{"compound": "B migration along Si²⁺-O-Si⁴⁺ at the Si(001)/SiO2 interface in charge state +1 (model B, across site 21, Si-O-Si angle 150°)", "method": "HSE06 (CP2K, on relaxed structures, mesh: 1)", "E_m [eV]": 1.57}
{"compound": "O adsorbed on monolayer Rh on Os/Pt(111)", "method": "r²SCAN (VASP, four layers)", "O chemisorption energy at 1/4 ML [eV]": -2.02, "E_ads(O) from 1/4 to 1/2 ML [eV]": -1.55}
{"compound": "B-on-Si defect in atomic layer 5 (site 4, next to 4 Si atoms) of the Si/amorphous Ti0.33Si0.67 junction, sample 4", "method": "DFT (r2SCAN)", "ΔV (doped − undoped) [Å³]": -9.28, "post-dopant-removal residual energy [eV]": 0.0021, "absolute residual volume change after dopant removal [Å³]": 0.070}
{"compound": "Si-doped W Σ3(112) GB (substitution at the compact site)", "method": "r²SCAN (our DFT code, on a learned potential's structure, grain ang: 16, mesh ang: 40)", "per-defect segregation energy [eV]": -0.38, "grain boundary energy [J/m2]": 0.35}
{"compound": "As-for-Si substitution in layer 3 of a-Ti0.50(Si,Ge)0.50/Si0.5Ge0.5 interface sample 1 (site 1, NN: 2 Ge + 2 Si)", "method": "DFT (r2SCAN)", "ΔV (doped − undoped) [Å³]": 2.78, "post-dopant-removal residual energy [eV]": 0.0013, "absolute residual volume change after dopant removal [Å³]": 0.21}
{"compound": "O-covered Pt(111) prepared by dosing 1 L of O2 at 400 K", "method": "r²SCAN (VASP)", "differential O adsorption energy at the final coverage [eV]": -1.20, "average adsorption energy per O atom [eV]": -1.20}
{"compound": "O adsorbed on monolayer Mo on Rh/Ir(111)", "method": "the mean of r²SCAN and BEEF-vdW", "O chemisorption energy at 1/4 ML [eV]": -4.23, "E_ads(O) from 1/4 to 1/2 ML [eV]": -4.18, "incremental adsorption energy of O from 1/2 to 1 ML coverage [eV]": -3.72, "work function shift at 1/4 ML coverage [eV]": -0.15, "frequency of the oxygen vibration normal to the surface at 1/4 ML coverage [cm⁻¹]": 519, "ΔE for exchanging the top two layers in the presence of oxygen [eV atom⁻¹]": 0.41}
{"compound": "P_Ge on the film side of the a-Ti0.33(Si,Ge)0.67/Si0.5Ge0.5 interface (site 3, coordinated by 4 Ti and 2 Si, sample 3)", "method": "DFT (r2SCAN)", "ΔV (doped − undoped) [Å³]": -2.76, "post-dopant-removal residual energy [eV]": 0.0011, "absolute residual volume change after dopant removal [Å³]": 0.33}
{"compound": "O2 on Zr(0001), bare", "method": "the mean of r²SCAN and BEEF-vdW", "activation energy for O2 dissociation [eV]": 0.00, "dissociative chemisorption energy ΔE_diss of O2 [eV]": -12.04, "Φ before O2 adsorption [eV]": 4.28}
{"compound": "HCOF leaving (H3C)3Si-OCHF2", "method": "CCSD(T) (PySCF, jul-cc-pV(D+d)Z)", "reaction barrier height ΔE‡ [eV]": 1.342}
{"compound": "Sb for Si in plane 4 (site 6, with 4 Si as neighbours) at a contact of amorphous Ti0.50Si0.50 on Si, wide sample 6", "method": "r²SCAN (VASP, relaxed)", "segregation energy E_seg from the bulk [eV]": -0.46, "electron barrier height shift [eV]": -0.392, "ΔV (doped − undoped) [Å³]": 6.72}
{"compound": "oxygen adlayer on a Ni(111) slab strained by -4.5%", "method": "HSE06 (our DFT code)", "O chemisorption energy at 1/4 ML [eV]": -1.64, "E_ads(O) from 1/4 to 1/2 ML [eV]": -0.59, "work function shift at 1/4 ML coverage [eV]": 2.52}
{"compound": "insertion AlH + H3Ge–OCH3 → H3Ge–AlH–OCH3", "method": "CCSD(T) at the basis limit", "energy barrier of the insertion reaction [kJ mol⁻¹]": -40.27, "overall reaction energy [kJ mol⁻¹]": -256.47}
{"compound": "O–Si(IV)–O jump of carbon around site 100 (∠Si–O–Si = 144° and 140°) in model A of amorphous SiO2 strained by +0.2%", "method": "HSE06 (VASP, on relaxed structures, arrangements: 3, test path: True)", "E_m [eV]": 2.52}
{"compound": "Σ = 13 (320) boundary in tungsten with two atoms missing (one from the expanded site, one from the compressed site)", "method": "r²SCAN (our DFT code, on a learned potential's structure, grain ang: 14, mesh ang: 32, relaxed ang: 10)", "per-defect segregation energy [eV]": -1.93, "grain boundary energy [J/m2]": 3.918}
{"compound": "a-Ni0.50(Si,Ge)0.50/Si0.5Ge0.5 interface model 2 with Sn_Ge in plane 2 (site 4, first shell of 2 Ge and 2 Si)", "method": "r²SCAN (VASP, unrelaxed, k points: 4, spin orbit: False)", "segregation energy E_seg from the bulk [eV]": -0.14, "electron barrier height shift [eV]": -0.004}